Within transition-state theory on rev-vdW-DF2//r2SCAN+rVV10 (no better than guessing on published processes), the initial uptake of SiH4 with no inhibitor on bare Si(100), with buckled dimers (p(2×2)) versus amorphous Si3N4 with 4.3 NH2 and 4.3 NH per nm² (precursor at 10 Pa) (remark: this method missed its lab check on sticking probabilities; first steps on ideal surfaces, not a film's selectivity; one patch of a glass that a learned potential made; the slab has a lower form; this approach missed its lab check on selectivity; uptake on Si3N4 may be too low) is found to have a Δlog₁₀(uptake rate) at 400 °C (bare Si minus Si3N4) of 9.9 and a Δlog₁₀(uptake rate) at 500 °C (bare Si minus Si3N4) of 8.4.